First-principles data

[DFT (r2SCAN)] triclinic Lu4Zr3O12 in P-1: ρ = 8.00 g/cm³, ΔE vs. competing phases = -18 meV per atom, cohesion energy = 7.43 eV atom⁻¹
[DFT (r2SCAN)] Fe3Sn in Pm-3m, (211) surface: work function Φ = 4.3 eV
[DFT (r2SCAN)] hexagonal RuOs3 in P6_3/mmc, (20-21) face: γ_surf = 3.6 J/m^2
[r2SCAN+rVV10] Rb2AgTaSe4 in Fddd: shear modulus G = 9 GPa, E-modulus = 23 GPa
[r2SCAN+rVV10] Ga2SbTe in P-3m1: E_f = -0.3 eV atom⁻¹
[DFT (r2SCAN)] tetragonal LiVRuSi in P4/nmm: average volume per atom = 13 Å3/atom
[r2SCAN+rVV10] BiOCl in P4/ncc, (001) surface: γ_surf = 0.1 J/m^2
[r2SCAN+rVV10] tetragonal Ba4Bi2O in I4mm: average volume per atom = 37 Å3/atom
[hybrid DFT (HSE06)] tetragonal Ag2Zn2Se3 in I-4m2: computed band gap = 0.8 eV
[r2SCAN+rVV10] monoclinic LaS2: net magnetization = 0.0 μB/atom
[r2SCAN+rVV10] monoclinic In4Ge4Si4AsP3 in Cm: shear modulus G = 45 GPa, E-modulus = 112 GPa
[phonons at Γ and the response to a field (r2SCAN+rVV10)] monoclinic CsKIn2Sb8 in C2: DC dielectric constant specified in the AMSET settings = 13.2, effective polar optical phonon energy = 12 meV